Calculated properties

[optB88-vdW] monoclinic potassium lanthanum niobium oxide KLa2NbO6 (C2/m), (010) biaxial strain, ε = +1.5%: calculated bandgap = 3.76 eV
[PBEsol+DMFT] hexagonal nickel telluride Ni2Te (P6_3/mmc): calculated bandgap = 0.00 eV
[DFT-LDA] Al4SnSiS2 (I-4): elastic stiffness coefficient c13 = 47.89 GPa, elastic stiffness coefficient c33 = 95.92 GPa, elastic stiffness coefficient c44 = 41.57 GPa, ν (Hill average) = 0.285, longitudinal wave velocity of the polycrystalline aggregate = 6.003 km/s, aggregate shear-wave velocity VS = 3.293 km/s
[DFT (PBEsol)] trigonal GaAl5N3As3 (P3m1) (remark: without LO-TO splitting): highest optical phonon frequency at Γ = 656 cm-1